First-principles data

- Sr2CuZn3Sn4 in P-4m2: r2SCAN energy of formation -0.38 eV/atom
- In3PdSr3Ge2 in No. 189: r2SCAN energy of formation -0.66 eV/atom
- TiK2OS2 in No. 15: r2SCAN energy of formation -1.97 eV/atom
- Au6CaGe2 in No. 123: r2SCAN energy of formation -0.26 eV/atom
- In3Pd2Ti2Sc in No. 38: r2SCAN energy of formation -0.54 eV/atom
- AuY6Se3S2 in No. 12: r2SCAN energy of formation -1.94 eV/atom
- CuPt6Mn in No. 225: r2SCAN energy of formation -0.31 eV/atom
- InRhCa in No. 62: r2SCAN energy of formation -0.61 eV/atom
- NbHfLaN3 in No. 11: r2SCAN energy of formation -1.60 eV/atom
- Hf4CTe5 in No. 12: r2SCAN energy of formation -0.88 eV/atom
- GaCu3Sr3 in No. 12: r2SCAN energy of formation -0.14 eV/atom
- BSeF in No. 12: r2SCAN+rVV10 energy of formation -1.36 eV/atom
- VNbCu6Te8 in No. 111: r2SCAN+rVV10 energy of formation -0.30 eV/atom
- CuTl2AsO4 in No. 4: r2SCAN energy of formation -1.07 eV/atom
- HfV6Sn4 in R-3m: r2SCAN energy of formation -0.17 eV/atom
- Ag3CuBa6 in No. 11: r2SCAN energy of formation -0.11 eV/atom